Calculated properties

perovskite SrHfO3 with 2 Ta for Hf and 1 Sr vacancy in 8 formula units, lowest arrangement found, stress-free, space group P1, pseudocubic axes a ≤ b ≤ c by PBEsol on r²SCAN+rVV10 geometries (remark: not checked against measurements) -> mean Born effective charge of Sr along a 2.47 e, mean Born effective charge of Sr along b 2.51 e, mean Born effective charge of Sr along c 2.53 e, mean Born effective charge of Hf along a 5.96 e, mean Born effective charge of Hf along b 5.89 e, mean Born effective charge of Hf along c 6.04 e
aqueous-phase deprotonation step [Zr(HPO4)(OH)2(H2O)3] → [Zr(HPO4)(OH)3(H2O)2]⁻ + H⁺, ligand, in any protonation state: phosphate by PBE0-D3(BJ)/SMD//B3LYP-D4 with 12 explicit outer waters (remark: the same calculation in ωB97M-V/SMD missed its lab check; the method's mean absolute error on like measurements is 2.2 log units) -> pKa at 25 °C 2.7
diamond cubic Si (Fd-3m), interstitial Fe next to interstitial H, net spin 2 μB at charge +1 and 3 μB at charge 0, in a metastable form at charge 0 by DFT-HSE06 (remark: other motions may carry the capture; one vibration describes it poorly; from an extrapolated curve; such barriers missed their lab check, and real ones can be far lower) -> Marcus capture barrier (hole capture at charge 0) 0.03 eV
gaseous GaH(OiPr), name: hydrido(isopropoxo)gallium by B2GP-PLYP-D3(BJ)//ωB97X-D3(BJ) (remark: not checked against measurements) -> vertical ionization energy 7.74 eV, adiabatic ionization energy 6.75 eV, vertical electron affinity 0.89 eV, adiabatic electron affinity 1.49 eV, anion vertical detachment energy 1.90 eV
amorphous 5:1:3 indium-gallium-zinc oxide, In atom (neighbours O at 2.08, 2.12, 2.14 and 2.29 Å; nearest metal Ga at 2.99 Å; 1.94 Å from the defect) with the most spin in its sphere at an O vacancy (charge +1; the missing O was bonded to 3 In and 1 Zn; nearest metals In at 1.9 Å, In at 2.1 Å, In at 2.7 Å, Zn at 2.7 Å and In at 3.6 Å) by LAK on r²SCAN geometries (remark: not checked against measurements; a learned potential made the glass; it may ionize in a larger cell; the isotropic part lacks core polarization; this form is never the stable one in HSE06) -> isotropic ¹¹⁵In hyperfine coupling 2412 MHz, principal ¹¹⁵In hyperfine value (smallest in size) 2330 MHz, principal ¹¹⁵In hyperfine value (middle in size) 2333 MHz, principal ¹¹⁵In hyperfine value (largest in size) 2572 MHz
amorphous InGaZnO4 with a low mass density of 5.24 g cm⁻³, O atom (bonded to 3 In; 3.42 Å from the defect) at an O vacancy (charge +2; the missing O was bonded to 1 In, 1 Ga and 1 Zn; nearest metals In at 2.5 Å, Zn at 2.7 Å, Ga at 2.8 Å, Zn at 3.0 Å and In at 3.1 Å) by HSE06 on r²SCAN geometries (remark: such values missed their lab check; a learned potential made the glass) -> quadrupole coupling C_Q of ¹⁷O -4.84 MHz
β-Si3N4(0001) with 6.0 NH2 and 6.0 NH per nm², surface N atom (bonded to 2 H and Si, and to Si of the adsorbate; donating 2 H bonds to N; 0.1 Å below the adsorbate-free surface's top heavy atom) beside intact adsorbed Si2Cl6, coverage 0.67 per nm² by r²SCAN ΔSCF on r²SCAN+rVV10 geometries (remark: its lab check passed, but had no case like this) -> core-level N 1s binding energy (from the vacuum level of the adsorbate-free surface, calibrated to one measured line) 403.23 eV, core-level N 1s binding-energy shift (relative to the substrate's own line) 2.81 eV, initial-state part of the N 1s shift (relative to the substrate's own line) 2.44 eV, final-state (screening) part of the N 1s shift (relative to the substrate's own line) 0.37 eV
gas-phase dissociative ionization e⁻ + Sn(OH)(Me-amd) → Sn(Me-amd)⁺ + OH + 2 e⁻, Me-amd: N,N'-dimethylacetamidinato by r²SCAN-D4//ωB97X-D3(BJ) (remark: not checked against measurements) -> thermochemical threshold energy at 0 K 9.60 eV